Computed values

compound & case & theory & remark & X-ray absorption cross-section σ at O K-edge peak 1 of 2 [Mb] & oxygen K-edge photoabsorption cross section at peak 2 of 2 [Mb] \\
\hline
non-crystalline InGaZnO4 & O atom (neighbours Ga at 1.84 Å (which has 4 O), Zn at 1.93 Å (4 O), Zn at 2.05 Å (4 O), Zn at 2.27 Å (6 O)), defect-free, melt-quenched sample 7, broadened by 1 eV, energy scale aligned to the experimental peak of ZnO & r2SCAN with half a core hole & not checked against measurements; a learned potential made the glass & 1.42 & 0.70 \\